Computed values

Crystal	System	Method	Remark	Si-H bond length (charge state 0) [Å]	Harmonic Si-H stretch wavenumber (charge state 0) [cm-1]	Anharmonic Si-H stretch wavenumber (charge state 0) [cm-1]	Harmonic Si-D stretch wavenumber (charge state 0) [cm-1]	Anharmonic Si-D stretch wavenumber (charge state 0) [cm-1]
P on Si's site with added H near the interface of HfO2/SiO2 on Si(001)	3.1 Å into the Si from interface 1, the upper (001) face of Si against SiO2	r²SCAN	one site in one model; the passivant doesn't stay bonded at the defect; this method missed its lab check	1.487	2120	2008	1525	1468
N on Si's site with added H near the interface of pseudomorphic Si0.75Ge0.25 on Si(001)	7.2 Å into the Si from interface 1	r²SCAN	one site in one model; this method missed its lab check	1.471	2269	2173	1632	1584
an O vacancy with added 2 H near the interface of SiO2 on Si(001) (model 3)	5.6 Å into the amorphous SiO2 from interface 1	r²SCAN	one site in one model; this method missed its lab check	1.463	2327	2264	1674	1642
an O vacancy with added 2 H near the interface of SiO2 on Si0.5Ge0.5(001) strained to Si	0.3 Å into the Si0.5Ge0.5 from interface 1	r²SCAN	one site in one model; this method missed its lab check	1.479	2227	2159	1603	1567
regular Si-Si bond with added H and OH near the interface of SiO2 on Si0.75Ge0.25(001) strained to Si	1.6 Å into the Si0.75Ge0.25 from interface 1	r²SCAN	one site in one model; its depth differs with its charge; this method missed its lab check	1.488	2128	2040	1531	1485